Computed values

## Rh₃Ti in Pm3̄m, #221, -1.5% uniaxial strain parallel to [111]
PET-MAD-S 1.6 (machine-learned potential) results
total energy per atom referenced to zero strain: 4.050 meV per atom
tension-positive uniaxial stress: -6.211 GPa

## Y2AgSn in Fm-3m
DFT (PBEsol) results
min. optical phonon freq. at Γ (imag. as negative): 72.76 1/cm
EPC constant λ: 0.426
electronic mean free path ℓ at 300 K: 3.593 nm

## Al₃Rh in Pm3̄n, #223
DFT-LDA results
V/N: 14.2 Å³/atom

## ordered PdIn₀.₇₅Ga₀.₂₅Sn in P4̄3m, #215
r2SCAN meta-GGA results
mass density: 8.416 g/cm^3
mean NN distance: 2.736 Å
lattice parameter along the a axis: 6.378 Å
average bond length from In to its 4 closest atoms: 2.789 Å
average bond length from Ga to its 4 closest atoms: 2.682 Å

## ordered Ga₀.₅Al₁.₅Se₀.₅Te₂.₅ in Pm, #6, using the GaSb₃SeTe₅ cell parameters
HSE06 hybrid DFT results
calculated E_gap: 0.78 eV

## Al₂AgAuTi₂ in P6̄m2, #187
SCAN+rVV10 results
V/N: 15.9 Å³/atom

## B₃PAsSb in P3m1, #156
DFT (PBEsol) results
remark: without LO-TO splitting
highest Γ-point phonon frequency: 775 1/cm

## Bi2ScAlO6 in R-3
DFT (PBEsol) results
direction-averaged hole mass mh (harmonic mean): 1.317 m0
arithmetic mean of the Voigt and Reuss shear moduli: 77.69 GPa
polycrystalline Young's modulus (Hill): 193.3 GPa
elastic constant C11: 259.6 GPa
elastic constant C12: 96.02 GPa

## Si₅CGe₄ in I4̄m2, #119, sheared by +3.6% between the [110] and [001] axes
PET-OMAD-S (machine-learned potential) results
min. optical phonon freq. at Γ (imag. as negative): 73.63 1/cm

## H₂Cd₂O₃ in P3̄m1, #164
BEEF-vdW results
calculated direct gap Eg,dir: 0.793 eV

## AlCsSi in P6₃/mmc, #194
PET-OMAD-S (machine-learned potential) results
min. optical phonon freq. at Γ (imag. as negative): 38.15 1/cm

## In2Al in I4/mcm
r2SCAN+D3(BJ)-ATM results
enthalpy of formation: 0.09 eV/atom